amorphous InGaZnO4 generated with a cooling rate of 3 K/ps, O atom (bonded to 1 In, 1 Ga and 1 Zn; 2.80 Å from the defect) at an O vacancy holding one H (charge -1; as H on metal; the missing O was bonded to 2 Ga and 1 Zn; nearest metals Zn at 1.4 Å, Ga at 1.4 Å, Ga at 2.0 Å, Zn at 3.4 Å and Zn at 3.7 Å); r²SCAN (remark: such values missed their lab check; a learned potential made the glass; it may ionize in a larger cell; metals trap two of the electrons, and in HSE06 such forms are almost never as stable as charge +1); nuclear quadrupole coupling constant C_Q of ¹⁷O: 5.50 MHz; electric field gradient asymmetry parameter: 0.03
a-SiO2 slab with 4.1 surface OH per nm², reaction [C4H9O3P]H* + Mo(NtBu)2(NMe2)2 → [C4H9O3P]Mo(NtBu)2(NMe2)* + HNMe2 (Mo(NtBu)2(NMe2)2 = bis(tert-butylimido)bis(dimethylamido)molybdenum) at a full inhibitor layer of butylphosphonic acid (bound by BuPO3H2 + OH* → PC4H10O3* + H2O; 3.4 per nm²), less one molecule per cell,, 1.45 nm² cell, gas at 10 Pa; transition-state theory on ωB97M-V//r2SCAN+rVV10 (remark: not checked against measurements; a chelated product may be lower; a lower path may exist; from a constrained structure, not a true saddle; one patch of a glass that a learned potential made; the slab has a lower form; the top may be a constrained point on the way into the layer; with estimated vibrations); common logarithm of the net per-site reaction rate in s⁻¹ at 150 °C, competition from other reactions ignored: 0.4; common logarithm of the net per-site reaction rate in s⁻¹ at 250 °C, competition from other reactions ignored: -1.2; common logarithm of the net per-site reaction rate in s⁻¹ at 350 °C, competition from other reactions ignored: -2.3